r2SCAN meta-GGA gives La2TiPd3Ge4 (P-4m2) a ratio of absorption cross-section to particle volume for a small sphere suspended in water at wavelengths of 400 to 700 nm of 18 μm²/μm³ and a ratio of absorption cross-section to particle volume for a small sphere suspended in water at wavelengths of 700 to 1350 nm of 5.2 μm²/μm³. r2SCAN meta-GGA gives Al3Au2RhZr3 (P-62m) a ratio of absorption cross-section to particle volume for a small sphere suspended in water at wavelengths of 400 to 700 nm of 15 μm²/μm³ and a ratio of absorption cross-section to particle volume for a small sphere suspended in water at wavelengths of 700 to 1350 nm of 5.0 μm²/μm³. r2SCAN meta-GGA predicts that In3Au8Ge2 (C2/m) has a ratio of absorption cross-section to particle volume for a small sphere suspended in water at wavelengths of 400 to 700 nm of 15 μm²/μm³ and a ratio of absorption cross-section to particle volume for a small sphere suspended in water at wavelengths of 700 to 1350 nm of 2.9 μm²/μm³. r2SCAN meta-GGA gives Al2Pt4MnMg (R-3m) a ratio of absorption cross-section to particle volume for a small sphere suspended in water at wavelengths of 400 to 700 nm of 26 μm²/μm³ and a ratio of absorption cross-section to particle volume for a small sphere suspended in water at wavelengths of 700 to 1350 nm of 4.6 μm²/μm³. r2SCAN+rVV10 gives SrHfBi2 (R-3m) a ratio of absorption cross-section to particle volume for a small sphere suspended in water at wavelengths of 400 to 700 nm of 15 μm²/μm³ and a ratio of absorption cross-section to particle volume for a small sphere suspended in water at wavelengths of 700 to 1350 nm of 4.9 μm²/μm³. r2SCAN meta-GGA gives IrNb5Ta6 (Immm) a ratio of absorption cross-section to particle volume for a small sphere suspended in water at wavelengths of 400 to 700 nm of 13 μm²/μm³ and a ratio of absorption cross-section to particle volume for a small sphere suspended in water at wavelengths of 700 to 1350 nm of 4.3 μm²/μm³. r2SCAN+rVV10 predicts that BiCaBa (P4/nmm) has a ratio of absorption cross-section to particle volume for a small sphere suspended in water at wavelengths of 400 to 700 nm of 9.6 μm²/μm³ and a ratio of absorption cross-section to particle volume for a small sphere suspended in water at wavelengths of 700 to 1350 nm of 4.3 μm²/μm³. r2SCAN meta-GGA gives AlGaAg2La (P4/nmm) a ratio of absorption cross-section to particle volume for a small sphere suspended in water at wavelengths of 400 to 700 nm of 27 μm²/μm³ and a ratio of absorption cross-section to particle volume for a small sphere suspended in water at wavelengths of 700 to 1350 nm of 5.4 μm²/μm³. r2SCAN meta-GGA predicts that Ni5ZrSb (P4/mmm) has a ratio of absorption cross-section to particle volume for a small sphere suspended in water at wavelengths of 400 to 700 nm of 13 μm²/μm³ and a ratio of absorption cross-section to particle volume for a small sphere suspended in water at wavelengths of 700 to 1350 nm of 2.9 μm²/μm³. r2SCAN meta-GGA gives TiSc5 (Cmmm) a ratio of absorption cross-section to particle volume for a small sphere suspended in water at wavelengths of 400 to 700 nm of 18 μm²/μm³ and a ratio of absorption cross-section to particle volume for a small sphere suspended in water at wavelengths of 700 to 1350 nm of 6.7 μm²/μm³. r2SCAN meta-GGA gives Al3FeMn2 (P4/mmm) a ratio of absorption cross-section to particle volume for a small sphere suspended in water at wavelengths of 400 to 700 nm of 18 μm²/μm³ and a ratio of absorption cross-section to particle volume for a small sphere suspended in water at wavelengths of 700 to 1350 nm of 5.0 μm²/μm³. r2SCAN meta-GGA gives LaY2Au3 (P4/mmm) a ratio of absorption cross-section to particle volume for a small sphere suspended in water at wavelengths of 400 to 700 nm of 32 μm²/μm³ and a ratio of absorption cross-section to particle volume for a small sphere suspended in water at wavelengths of 700 to 1350 nm of 6.6 μm²/μm³. r2SCAN meta-GGA predicts that Al2AuPt2 (P4/mbm) has a ratio of absorption cross-section to particle volume for a small sphere suspended in water at wavelengths of 400 to 700 nm of 13 μm²/μm³ and a ratio of absorption cross-section to particle volume for a small sphere suspended in water at wavelengths of 700 to 1350 nm of 6.4 μm²/μm³. r2SCAN meta-GGA predicts that La2Pd5Zn2 (P4/mmm) has a ratio of absorption cross-section to particle volume for a small sphere suspended in water at wavelengths of 400 to 700 nm of 17 μm²/μm³ and a ratio of absorption cross-section to particle volume for a small sphere suspended in water at wavelengths of 700 to 1350 nm of 6.4 μm²/μm³. r2SCAN meta-GGA predicts that Ni7Fe2 (P-62m) has a ratio of absorption cross-section to particle volume for a small sphere suspended in water at wavelengths of 400 to 700 nm of 12 μm²/μm³ and a ratio of absorption cross-section to particle volume for a small sphere suspended in water at wavelengths of 700 to 1350 nm of 3.7 μm²/μm³. r2SCAN meta-GGA predicts that Rh6HoGe4 (P-6m2) has a ratio of absorption cross-section to particle volume for a small sphere suspended in water at wavelengths of 400 to 700 nm of 14 μm²/μm³ and a ratio of absorption cross-section to particle volume for a small sphere suspended in water at wavelengths of 700 to 1350 nm of 4.5 μm²/μm³.